Simulation summary

RuPS (space group P2₁/c)
functional: HSE06 + SOC
intrinsic Seebeck coefficient at 600 K with DOS scattering: 470 uV/K
intrinsic Seebeck coefficient at 900 K with DOS scattering: 303 uV/K

Na₃CoO₂ (space group P4₂/mnm)
functional: r2SCAN meta-GGA
remark: without LO-TO splitting
top zone-centre optical mode: 770 cm⁻¹